InCmSe2 in R-3m was studied in r2SCAN+rVV10, where its Cm spin moment magnitude (with SOC) equals 6.58 μ_B. Within r2SCAN, WPt2Zn in P4/mmm, No. 123 is found to have an average interband ε₂ between 800 and 2500 nm of 41.